Q: What does RPBE-D3//r2SCAN+rVV10 give for SiH4 on the clean rutile SnO2(110) surface (non-dissociative adsorption, θ = 0.78 nm⁻²) (remark: not checked against measurements; depends on the slab's thickness; at best metastable, as a reacted form is lower in r2SCAN+rVV10)?
A: The adsorbate binding energy E_b (more negative = stronger binding) is -0.42 eV.

Q: What does rev-vdW-DF2 give for the *TaNI2 + *H → *TaNI + *HI step over N-terminated ε-phase TaN(10-11) (remark: this method puts whole depositions too far uphill)?
A: The reaction energy at infinite separation of the adsorbed species is 2.37 eV.

Q: What does r2SCAN + SOC + Boltzmann transport with a constant relaxation time give for alpha-ZrSi (r²SCAN geometry, b < c < a setting) (remark: the same calculation in r2SCAN missed its lab check on Hall coefficients for a constant mean free path; a component's sign depends on the scattering that is assumed)?
A: The ordinary Hall effect (OHE) coefficient in a weak a-axis magnetic field at 295 K (negative for electrons) is -16.0 ×10⁻¹⁰ m³/C, the ordinary low-field Hall coefficient R_H for B ∥ b at 295 K (negative for electrons) is -28.6 ×10⁻¹⁰ m³/C, the low-field ordinary Hall coeff. (295 K, B ∥ c, n-type negative) is -9.10 ×10⁻¹⁰ m³/C and the ordinary Hall coefficient R_0 in the weak-field limit at 295 K, averaged over directions (negative for electron-like carriers) is -17.9 ×10⁻¹⁰ m³/C.

Q: What does r2SCAN+rVV10 give for Ba-doped SrTiO3 perovskite (3 Ba replacing Sr per 8 f.u.) (one SQS supercell relaxed to zero stress, Cm symmetry) (remark: not checked against measurements)?
A: The proportion of the valence band edge derived from oxygen states is 0.99, the proportion of the conduction band edge derived from titanium states is 0.92 and the proportion of the conduction band edge derived from oxygen states is 0.06.

Task: estimate the binary-encounter-Bethe (BEB) theory on Hartree-Fock orbitals with an ωB97M-V threshold result for gaseous TaMe4 (name: tetramethyltantalum) (remark: not checked against measurements; Hartree-Fock's electronic state may differ from DFT's; a structure keeps a stray imaginary mode).
Answer: maximum total EI cross section 17.7 Å² and electron energy E_max at peak ionization cross section 70 eV

Q: What does ωB97M-V//ωB97X-D3(BJ) give for the gas-phase dissociation BHMeCl⁻ → BMeCl + H⁻ (remark: not checked against measurements; the ion is at best metastable)?
A: The fragmentation energy at 0 K is 3.41 eV.

Task: estimate the LAK on r2SCAN geometries result for the 24 Zn atoms in amorphous InGaZnO4 with a low mass density of 5.53 g cm⁻³ (sample 5, generated by quenching, no defect introduced) (remark: such values missed their lab check; a learned potential made the glass).
Answer: mean absolute C_Q(⁶⁷Zn) (all sites) 25.1 MHz, average absolute nuclear quadrupole coupling constant (C_Q) of ⁶⁷Zn for the 16 sites with 4-fold oxygen coordination 23.8 MHz and average absolute nuclear quadrupole coupling constant (C_Q) of ⁶⁷Zn for the 6 sites with 5-fold oxygen coordination 22.7 MHz

Task: estimate the PBEsol + Boltzmann transport with a constant mean free path result for YWC2 (yttrium tungsten carbide) (Pnma) (r2SCAN-relaxed structure, b < a < c) (remark: the same calculation in r2SCAN missed its lab check; the mean Hall coefficient's sign depends on the scattering that is assumed; so anisotropic that a polycrystal's value can lie far from the mean).
Answer: ordinary Hall effect (OHE) coefficient in a weak a-axis magnetic field at 295 K (negative for electrons) 0.679 ×10⁻¹⁰ m³/C, ordinary low-field Hall coefficient R_H for B ∥ b at 295 K (negative for electrons) -11.8 ×10⁻¹⁰ m³/C, low-field ordinary Hall coeff. (295 K, B ∥ c, n-type negative) 6.19 ×10⁻¹⁰ m³/C and ordinary Hall coefficient R_0 in the weak-field limit at 295 K, averaged over directions (negative for electron-like carriers) -1.65 ×10⁻¹⁰ m³/C

Q: What does r2SCAN+rVV10 on rescaled rev-vdW-DF2 geometries give for Zr_Al in RuAl(100) (Al termination, depth 2.8 Å) (remark: the same calculation in rev-vdW-DF2 missed its lab check on pure metals)?
A: The Zr-for-Al substitution energy vs. solid zirconium and aluminum is 0.11 eV and the segregation energy relative to the equivalent site 5.8 Å below the surface (negative if this site is favored) is 0.18 eV.

Task: estimate the HSE06 on r2SCAN geometries result for N on As's site at the antiphase boundary on (110) in InAs (F-43m) (after sliding sideways from the ideal structure, charge 0) (remark: not checked against measurements; the reference site may not be converged).
Answer: segregation energy at the site closest to the fault plane (negative = bound) 0.215 eV and segregation energy at the lowest-energy site near the fault (negative = bound) -0.180 eV

Q: What does PBEsol give for TiO2 in the rutile structure with Be on 1 of the Ti sites and 1 O site left vacant in 12 formula units (most stable of the configurations tested, unstressed P1 structure, axes as in ideal rutile with a ≤ b) (remark: the same calculation in PBEsol on the r2SCAN+rVV10 structure missed its lab check)?
A: The optical dielectric constant ε_opt (E ∥ a) is 6.33, the ε_∞ along b is 6.29 and the high-frequency dielectric constant along c is 7.47.

Q: What does rev-vdW-DF2 give for the elementary step SiHI2* + * → SiHI* + I* on NbSi2(10-12) with Si termination (remark: not checked against measurements)?
A: The reaction energy at infinite separation of the adsorbed species is -0.83 eV.

Task: estimate the RPBE//PBE0-D3(BJ) result for the gas-phase reaction Rh(CH2CHCH2)(CO)2 → Rh(CH2CHCH2)(CO) + CO (remark: not checked against measurements).
Answer: molar enthalpy of reaction at 298 K 175.2 kJ/mol

Task: estimate the ωB97M-V/SMD//B3LYP-D4 with no outer waters result for the aqueous [As(OH)2(H2O)]⁺ ion (trigonal-pyramidal geometry, singlet state).
Answer: HOMO level -11.713 eV, LUMO energy (may be a diffuse state) 0.592 eV, implicit solvation energy -382.5 kJ/mol and μ about the COM 5.82 D

Q: What does scalar-relativistic ωB97M-V give for the Sc–Ta pair (neutral atoms, isolated) (state: lowest found, energy reference: free atoms) (remark: not checked against measurements; lacks spin-orbit coupling, which matters here)?
A: The E_int at R = 1.6 Å is 6.549 eV, the E_int at R = 1.8 Å is 1.439 eV, the E_int at R = 2 Å is -0.218 eV and the E_int at R = 2.2 Å is -0.461 eV.

Task: estimate the r2SCAN on r2SCAN+rVV10 geometries result for a Mo atom (in ClMoO2; bonded to 2 O and Cl, and to N of the surface) of the adsorbed product of the step MoO2Cl2 → MoO2Cl* + Cl* on clean (10-10) surface of AlN (adsorbed at a surface density of 1.08 × 10¹⁴ per cm²) (remark: the product may have lower forms; less sure, as electrons probably drifted into a level that the hole pulls down).
Answer: Bader charge of Mo with the core hole (hole charge included) 2.12 e and increase in the adsorbate's Bader electron population with the core hole (an overestimate of the charge transfer) 0.60